Computed values

Q: What does r2SCAN+rVV10 give for bilayer PtSe$_2$ in the antiparallel AbC CbA configuration (compressive normal stress of 2 GPa across the layers, letters run bottom to top, capital letters denote anions) (remark: not checked against measurements)?
A: The relative stacking energy (enthalpy) with AbC AcB set to zero is 231.20 meV per unit cell and the interlayer distance between facing atomic planes is 3.531 Å.

Q: What does optB86b-vdW give for the midpoint configuration between AbC AcB and AbC BaC in antiparallel-stacked bilayer PtS$_2$ (compressive normal stress of 2 GPa across the layers, letters run bottom to top, capital letters denote anions) (remark: not checked against measurements; sensitive to the choice of valence shells)?
A: The relative stacking energy (enthalpy) with AbC AcB set to zero is 42.18 meV per unit cell and the interlayer distance between facing atomic planes is 2.703 Å.

Q: What does r2SCAN+rVV10 give for an antiparallel bilayer of ZrSe2 with its upper layer shifted 1/6 of the cell's long diagonal from AbC CbA stacking (under a vertical pressure of 8 GPa, sites lettered from the bottom, anions in capitals, AbC AcB is at 1/3) (remark: not checked against measurements)?
A: The relative stacking energy (enthalpy) with AbC AcB set to zero is 196.70 meV per unit cell, the interlayer distance between facing atomic planes is 2.838 Å and the electrostatic potential offset between vacuum plateaus (top minus bottom) is 30.5 mV.

Q: What does rev-vdW-DF2 give for an antiparallel bilayer of SnS2 midway between AbC AcB and AbC BaC stacking (under a vertical pressure of 2 GPa, sites lettered from the bottom, anions in capitals) (remark: not checked against measurements; sensitive to the choice of valence shells)?
A: The relative stacking energy (enthalpy) with AbC AcB set to zero is 39.38 meV per unit cell and the interlayer distance between facing atomic planes is 2.793 Å.